LDA predicts that wurtzite AlN co-doped with Mg (16.7% of cation sites) and Ti (16.7% of cation sites) (σ = 0, Al32Mg8Ti8N48 SQS (one configuration), lowest path found for P reversal of 48 f.u., no constraint on the path) (remark: not checked against measurements) has an energy barrier to polarisation reversal, ΔEb of 67.6 meV per formula unit.
PBEsol predicts that polar orthorhombic (Pca21) ZrO2 with Cd on 3.12% of the cation sites and compensating vacancies on 1.56% of the O sites (σ = 0, Zr31CdO63 SQS (one configuration), homogeneous P reversal through P4_2/nmc) (remark: not checked against measurements) has an energy barrier to polarisation reversal, ΔEb of 31.4 meV per formula unit, an energy difference between the reversed and initial states at fixed dopant positions of 8.9 meV per formula unit and a half the switched polarization along c of 50.0 μC/cm2.
r²SCAN predicts that polar orthorhombic (Pca21) Hf0.5Zr0.5O2 with In on 18.8% of the cation sites and compensating vacancies on 4.69% of the O sites (stress-free cell, one SQS of composition Hf13Zr13In6O61, uniform +P to -P reversal, polar ↔ spacer layers) (remark: not checked against measurements; the polar phase is strongly distorted; a more distorted form of the stress-free polar phase is lower) has an energy barrier to polarisation reversal, ΔEb of 35.6 meV per formula unit, an energy difference between the reversed and initial states at fixed dopant positions of 35.2 meV per formula unit and a half the switched polarization along c of 37.1 μC/cm2.
PBEsol gives polar orthorhombic (Pca21) ZrO2 ((111) film at -1% biaxial strain, lowest unconstrained path found for polarization reversal in 32 formula units) (remark: not checked against measurements) an energy barrier to polarisation reversal, ΔEb of 33.9 meV per formula unit.
LDA predicts that Si-doped polar orthorhombic Hf0.5Zr0.5O2 (Pca2₁) with Si on 6.25% of cation sites (Hf15Zr15Si2O64 SQS (one configuration), (111) film strained biaxially by -1%, collective polarization reversal, o-t-o path) (remark: not checked against measurements; the tetragonal structure is distorted) has an energy barrier to polarisation reversal, ΔEb of 25.6 meV per formula unit, an energy difference between the reversed and initial states at fixed dopant positions of 11.4 meV per formula unit and a half the switched polarization along c of 46.9 μC/cm2.
HSE06 on r2SCAN+rVV10 geometries predicts that polar o-ZrO2 co-doped on the cation sublattice with Lu (3.12%) and Ta (3.12%) (σ = 0, Zr30LuTaO64 SQS (one configuration), homogeneous P reversal through P4_2/nmc) (remark: not checked against measurements) has an energy barrier to polarisation reversal, ΔEb of 39.7 meV per formula unit.
r2SCAN+rVV10 gives wurtzite-structure GaN with an overall cation-site Sc fraction of 16.7% and the dopants filling adjacent cation layers along c in turn (free of stress, Ga40Sc8N48 per cell, easiest unconstrained route found for 180° polarization switching in 48 formula units) (remark: not checked against measurements) an energy barrier to polarisation reversal, ΔEb of 98.2 meV per formula unit.
PBEsol gives polar orthorhombic (Pca21) Hf0.5Zr0.5O2 with Lu on 6.25% of the cation sites and compensating vacancies on 1.56% of the O sites (stress-free, single Hf15Zr15Lu2O63 special quasirandom structure, collective polarization reversal through the Pbcm intermediate with oxygen crossing the cation planes) (remark: not checked against measurements) an energy barrier to polarisation reversal, ΔEb of 153.2 meV per formula unit, an energy difference between the reversed and initial states at fixed dopant positions of 2.9 meV per formula unit and a half the switched polarization along c of 66.3 μC/cm2.
r2SCAN+rVV10 predicts that polar orthorhombic (Pca21) Hf0.5Zr0.5O2 with Ga on 6.25% of the cation sites and compensating vacancies on 1.56% of the O sites (Hf15Zr15Ga2O63 SQS (one configuration), (001) film strained biaxially by -3%, collective polarization reversal, o-t-o path) (remark: not checked against measurements) has an energy barrier to polarisation reversal, ΔEb of 69.3 meV per formula unit, an energy difference between the reversed and initial states at fixed dopant positions of 38.5 meV per formula unit and a half the switched polarization along c of 55.4 μC/cm2.
PBEsol gives wurtzite Al0.67Sc0.33N alloyed with Mg at 4.17% of the metal sites and O at 4.17% of the non-metal sites (zero stress, single Al30Sc16Mg2N46O2 SQS, homogeneous polarization switching via the nonpolar h-BN-like phase) (remark: not checked against measurements) an energy barrier to polarisation reversal, ΔEb of 43.6 meV per formula unit and an energy difference between the reversed and initial states at fixed dopant positions of 5.8 meV per formula unit.
PBEsol predicts that Ce-doped polar orthorhombic HfO2 (Pca2₁) with Ce on 6.25% of cation sites (-2% biaxially strained (111) film, disorder represented by a single Hf30Ce2O64 SQS, concerted polarization flip via Pbcm as the oxygens pass between cations from one side of their plane to the other) (remark: not checked against measurements) has an energy barrier to polarisation reversal, ΔEb of 147.0 meV per formula unit, an energy difference between the reversed and initial states at fixed dopant positions of 5.7 meV per formula unit and a half the switched polarization along c of 67.7 μC/cm2.
HSE06 on r2SCAN+rVV10 geometries predicts that wurtzite GaN with Lu on 8.33% of the cation sites ((0001) film at +2% biaxial strain, one quasi-random Ga44Lu4N48 cell, uniform polarization reversal through the layered hexagonal structure) (remark: not checked against measurements) has an energy barrier to polarisation reversal, ΔEb of 427.8 meV per formula unit.
HSE06 on r2SCAN+rVV10 geometries gives wurtzite GaN with Ca on 4.17% of the cation sites and Si on 4.17% of the cation sites (stress-free, one quasi-random Ga44Ca2Si2N48 cell, lowest unconstrained path found for polarization reversal in 48 formula units) (remark: not checked against measurements) an energy barrier to polarisation reversal, ΔEb of 103.0 meV per formula unit.
LDA predicts that wurtzite ZnO co-doped with Na (16.7% of cation sites) and Al (16.7% of cation sites) (zero stress, single Zn32Na8Al8O48 SQS, homogeneous polarization switching via the nonpolar h-BN-like phase) (remark: not checked against measurements) has an energy barrier to polarisation reversal, ΔEb of 64.0 meV per formula unit, an energy difference between the reversed and initial states at fixed dopant positions of -4.3 meV per formula unit and a half the switched polarization along c of 85.1 μC/cm2.
HSE06 on r2SCAN+rVV10 geometries gives Pca2_1 Hf0.5Zr0.5O2:Nb with 12.5% Nb and 3.12% charge-compensating vacancies, both on the cation sublattice (σ = 0, Zr14Hf13Nb4O64 SQS (one configuration), homogeneous P reversal through P4_2/nmc) (remark: not checked against measurements; the tetragonal structure is no minimum here, so the path may pass by others) an energy barrier to polarisation reversal, ΔEb of 48.6 meV per formula unit.
r2SCAN+rVV10 gives polar o-Hf0.5Zr0.5O2 co-doped on the cation sublattice with La (6.25%) and Ta (6.25%) (σ = 0, Hf14Zr14La2Ta2O64 SQS (one configuration), homogeneous P reversal through P4_2/nmc) (remark: not checked against measurements) an energy barrier to polarisation reversal, ΔEb of 40.1 meV per formula unit, an energy difference between the reversed and initial states at fixed dopant positions of -6.8 meV per formula unit and a half the switched polarization along c of 51.5 μC/cm2.